compound; case; functional; remark; Gibbs free energy of activation ΔG‡ at 80 °C for the greatest climb from the reactants or any previously reached minimum [kJ mol⁻¹]; decadic logarithm of the Eyring–Polanyi rate per bond in s⁻¹ at 80 °C with etchant at 1 mol dm⁻³
the aqueous cleavage of the Si-Si bond of Si(SiH3)2(OH)-SiH3 (a cluster model of silicon) by HO2⁻ (keeping its O-O bond); 3 further explicit waters, etchant at 1 mol/L, associative path; ωB97M-V/SMD//B3LYP-D4; "this method missed its lab check; the change with temperature is unreliable"; 46.1; 6.0